Calculated properties

1. ordered Hf$_{0.5}$Ti$_{0.5}$O$_2$ (P2/c), (0 0 1)-oriented surface, 10.2 Å film: HSE06 computed VBM–CBM gap 3.7 eV [lab value: Hf0.5Ti0.5O2 (orthorhombic, Pbcn): optical gap 3.42 eV (nanostructure, nanocrystalline sputtered film, allowed indirect transition, optical transmission)]